Calculated properties

We ran scalar-relativistic Hartree-Fock on the isolated neutral Nb–Ir diatomic system (pair energy minus the sum of the isolated-atom energies, lowest state found) (remark: not checked against measurements; lacks spin-orbit coupling, which matters here) and found that its interaction energy ΔE$_{int}$ at 1.1 Å is 142.2 eV, its interaction energy ΔE$_{int}$ at 1.2 Å is 86.93 eV, its interaction energy ΔE$_{int}$ at 1.3 Å is 52.81 eV, its interaction energy ΔE$_{int}$ at 1.4 Å is 31.55 eV, its interaction energy ΔE$_{int}$ at 1.5 Å is 18.59 eV and its interaction energy ΔE$_{int}$ at 1.6 Å is 10.81 eV.
We ran transition-state theory on HSE06-D3(BJ)//r2SCAN+rVV10 on the reaction [C6H4N3]* + Ru(EtCp)2 → EtCp* + [C6H4N3]Ru(EtCp) (Ru(EtCp)2 = bis(ethylcyclopentadienyl)ruthenium) at a full inhibitor layer of benzotriazole (bound by benzotriazole + NH2* → C6H4N3* + NH3; 3.4 per nm²), less one molecule per cell, on NH$_{2}$/NH-terminated amorphous Si$_{3}$N$_{4}$ (4.3 NH$_{2}$/nm², 4.3 NH/nm²) (1.16 nm² periodic slab, gas held at 10 Pa) (remark: not checked against measurements; from a constrained structure, not a true saddle; its edge-sharing tetrahedra may be unusually reactive; one patch of a glass that a learned potential made; the final products' energy is unknown; the slab has a lower form; with estimated vibrations) and found that its log10 of the net rate per site in s⁻¹ at 150 °C, ignoring competing reactions is -55.6, its log10 of the net rate per site in s⁻¹ at 250 °C, ignoring competing reactions is -45.3 and its log10 of the net rate per site in s⁻¹ at 350 °C, ignoring competing reactions is -38.2.
When an O atom (bonded to 1 In and 2 Ga; 2.69 Å from the defect) at an O vacancy holding one H (charge +1; as H on metal; the missing O was bonded to 2 In and 1 Zn; nearest metals Zn at 2.1 Å, In at 2.1 Å, In at 2.1 Å, Ga at 3.0 Å and Zn at 3.5 Å) in a-InGaZnO$_{4}$ cooled at a rate of 3 × 10¹² K/s is calculated with LAK on r2SCAN geometries (remark: such values missed their lab check; a learned potential made the glass), the ¹⁷O quadrupolar coupling constant C_Q is 4.27 MHz.
We ran transition-state theory on r2SCAN+rVV10 on the reaction Si-H + NH3 → Si-NH2 + H2 of one molecule with one Si-H bond in amorphous SiCN:H dielectric whose H atomic fraction is 39% (represented by Si$_{36}$N$_{22}$C$_{28}$H$_{54}$) (r(Si–H) = 1.49 Å, one bond selected for low E$_{TS}$, attacked Si CN = 1 (H) + 1 (N) + 2 (C), leaving H CN = 1 (Si)) (remark: not checked against measurements; the glass is a bond-switching model; may be several orders of magnitude too high; the highest of 2 saddles; no tunnelling or back reaction) and found that its log10(k/s⁻¹) at 25 °C, with the molecule already next to the bond is -15.8 and its log₁₀ of the pseudo-first-order rate constant per bond in s⁻¹, in equilibrium with gas at 1 bar and 25 °C is -15.8.
When the intrinsic stacking fault (ISF) on (111) in Pd (space group Fm$\bar{3}$m) (2% biaxial tensile strain in the plane) is calculated with DFT-r2SCAN (remark: not checked against measurements), the fault energy per unit area is 181 mJ/m².
We ran harmonic transition-state theory on RPBE//rev-vdW-DF2 on MoN* + * → Mo* + N* on Mo(110), with * a surface site and found that its log₁₀ of the forward rate constant k$_{f}$ (s⁻¹) at 200 °C is 7.9, its log₁₀ of the forward rate constant k$_{f}$ (s⁻¹) at 300 °C is 8.8, its log₁₀ of the forward rate constant k$_{f}$ (s⁻¹) at 400 °C is 9.4 and its log10 of the reverse rate constant in s⁻¹ at 300 °C, per site at unit coverages is 8.2.
When an unsupported 6-cation-layer ZrO$_{2}$ (100) slab cleaved from the antipolar Pbca phase (H$_{2}$O adsorbed on both surfaces at 4 per 27 Å² each, indexed to lattice parameters 10.1, 5.3 and 5.1 Å) is calculated with HSE06 on r2SCAN+rVV10 geometries (remark: not checked against measurements; some molecules are loosely bound and turn easily; sensitive to the arrangement of H; the k-mesh can miss a band edge), the average bulk-based EA of the two surfaces is 3.29 eV.
When a vacancy of N in wurtzite AlN (space group P63mc) (net spin 0 μB at charge -1 and 1 μB at charge -2) is calculated with DFT-HSE06 (remark: the spin is unsure), the ε(−/2−) − E$_{v}$ is 5.38 eV and the E$_{c}$ − ε(−/2−) is 0.21 eV.